DFT results

We ran r2SCAN meta-GGA on amorphous Zr–La–O–N (35.1 at.% Zr, 3.1 at.% La, 35.9 at.% O and 26 at.% N) (remark: a learned potential made the glass) and found that its total dielectric constant (electronic + ionic) is 27.6.
When amorphous Hf–Zr–Ta–Al–O (15.6 at.% Hf, 9.3 at.% Zr, 4.3 at.% Ta, 4 at.% Al and 66.7 at.% O) is calculated with r2SCAN with HSE06's shift (remark: a learned potential made the glass), the computed Tauc band gap is 5.05 eV and the index of refraction at 633 nm is 2.085.
When amorphous SbSeS (atomic ratio Sb:Se:S = 5:61:34) is calculated with r2SCAN+rVV10 (remark: a learned potential made the glass), the mass density ρ$_m$ is 3.640 g/cc, the E-modulus is 12.0 GPa, the average coordination number is 2.05, the bond length averaged over all bonds is 2.302 Å and the energy of formation from the elements is 0.0816 eV atom⁻¹.
We ran r2SCAN+rVV10 on amorphous Hf54Si31Ta15 oxide (remark: a learned potential made the glass) and found that its mass density ρ$_m$ is 6.744 g/cc, its E-modulus is 99.2 GPa, its mean number of nearest neighbours around a cation is 5.38, its bond length averaged over all bonds is 1.969 Å and its energy of formation from the elements is -3.34 eV atom⁻¹.
When amorphous Hf–Zr–O–N (25.1 at.% Hf, 9.3 at.% Zr, 59.8 at.% O and 5.9 at.% N) is calculated with r2SCAN meta-GGA (remark: a learned potential made the glass), the total dielectric constant (electronic + ionic) is 21.1.
We ran r2SCAN meta-GGA on amorphous Ta45Ti37Hf18 oxide (remark: a learned potential made the glass) and found that its total dielectric constant (electronic + ionic) is 21.4.
We ran r2SCAN+rVV10 on amorphous GeSbSe (atomic ratio Ge:Sb:Se = 15:22:63) (remark: a learned potential made the glass) and found that its mass density ρ$_m$ is 4.674 g/cc, its E-modulus is 15.4 GPa, its average coordination number is 2.56, its bond length averaged over all bonds is 2.513 Å and its energy of formation from the elements is -0.204 eV atom⁻¹.
We ran r2SCAN+rVV10 on amorphous Ge9Te71S20 (remark: a learned potential made the glass) and found that its mass density ρ$_m$ is 5.101 g/cc, its E-modulus is 19.7 GPa, its average coordination number is 2.37, its bond length averaged over all bonds is 2.654 Å and its energy of formation from the elements is 0.0278 eV atom⁻¹.
We ran r2SCAN meta-GGA on amorphous Si:H (63 at.% Si and 37 at.% H, 2.173 g/cc) (remark: a learned potential made the glass) and found that its total dielectric constant (electronic + ionic) is 12.1.
When amorphous Y–Al–Ta–Ba–O (11.2 at.% Y, 9.7 at.% Al, 9.7 at.% Ta, 6.7 at.% Ba and 62.5 at.% O) is calculated with r2SCAN+rVV10 (remark: a learned potential made the glass), the mass density ρ$_m$ is 5.681 g/cc, the E-modulus is 84.5 GPa, the mean number of nearest neighbours around a cation is 5.91, the bond length averaged over all bonds is 2.240 Å and the energy of formation from the elements is -3.39 eV atom⁻¹.
When amorphous Si–P–Ti–O (23.3 at.% Si, 5.5 at.% P, 3.6 at.% Ti and 67.6 at.% O) is calculated with r2SCAN meta-GGA (remark: a learned potential made the glass), the total dielectric constant (electronic + ionic) is 4.54.
We ran r2SCAN+rVV10 on amorphous As30Ge12S32Te26 (remark: a learned potential made the glass) and found that its mass density ρ$_m$ is 4.243 g/cc, its E-modulus is 20.5 GPa, its average coordination number is 2.55, its bond length averaged over all bonds is 2.441 Å and its energy of formation from the elements is -0.0437 eV atom⁻¹.